Computed values

At the vdW-DF3-opt2 level, the (110) face of CdPb2SeTe2 (C2/m) (8.3 Å film) (remark: doubtful: it includes the strain energy of another functional's geometry) shows a surface energy γ of 0.3 J/m2.
At the PBEsol level, the (100) surface of Sr2IrO3 (Immm) (5.5 Å film) shows a D(E) averaged from about 0.2 eV below to about 0.2 eV above EF of 0.626 states/eV per atom.
At the N12 level, the (001) face of ZnMgSi2O6 (C2/c) (5.0 Å film) (remark: doubtful: it includes the strain energy of another functional's geometry) shows a surface energy γ of 1.2 J/m2.
According to WC, the (111) surface of Nb2Ru6B (Fm-3m) (18.2 Å film) (remark: doubtful: it includes the strain energy of another functional's geometry) has a surface energy γ of 3.1 J/m2.